According to MACE-MPA-0 (machine-learned potential), ordered K₀.₅Li₀.₅TaSe₃ (No. 146) (remark: without LO-TO splitting) has a maximum zone-center phonon frequency (no LO-TO splitting) of 266 cm⁻¹. According to PBEsol, SrCaCd4Sb4 (P-3m1) (+1% biaxial strain in the (0001) plane) has a density of states at the Fermi level of 0.024 states/eV per atom, a strain energy per atom of 1.424 meV/atom and a ⟨σ∥⟩ (tension positive) of 0.874 GPa. According to PET-OMAD-S (machine-learned potential), PbSnSSe (R3m) (remark: without LO-TO splitting) has a maximum zone-center phonon frequency (no LO-TO splitting) of 183 cm⁻¹. At the HSE06@PBE level, MgZnO2 (P3m1) shows a calculated bandgap of 3.59 eV. Experiment gives Mg0.5Zn0.5O (alloy) a band gap of 4.5 eV (film, metastable solid solution). According to r2SCAN, HInO2 (Pmn21) has an average electron effective mass of 0.26 mₑ. According to PBEsol, PdNiSi₂ (No. 4) ([001] axis strained uniaxially by -0.75%) (remark: doubtful) has a longitudinal stress in uniaxial tension (+) or compression (−) of -0.483 GPa. According to HSE06, a 2D sheet of MnBi₂S₄ has a largest on-site spin moment of 4.507 μB. According to PBEsol, MgS (magnesium sulfide) (No. 186) ((0001) biaxial strain, ε = +1.5%) has an a of 4.061 Å, a c of 25.66 Å, a ρ_calc of 2.043 g/cm^3, a mean nearest-neighbour (NN) spacing of 2.452 Å, a minimum distance from Mg to its nearest neighbors of 2.444 Å and a longest Mg–X distance (X = first-shell neighbor) of 2.465 Å. Experiment gives unstrained MgS (Fm-3m) a density of 2.66 g/cm³ (calculated from X-ray cell). According to PBE, CaCr₄S₈ (No. 166) (ferromagnetic order) (remark: doubtful) has an average DOS within approximately ±0.4 eV of the Fermi level of 0.530 states/eV per atom and a spin polarization near the Fermi level of 95.34 %. At the LDA level, Nb2MoN3 (Immm) shows an average DOS within approximately ±0.2 eV of the Fermi level of 0.536 states/eV per atom. At the optB88-vdW level, MoZr5N6 (P-6m2) (remark: doubtful: it includes the strain energy of another functional's geometry) shows a heat of formation of -1.66 eV atom⁻¹. At the r2SCAN+D3(BJ) level, H₄CaMgO₄ (No. 12) shows a compression modulus of 50 GPa.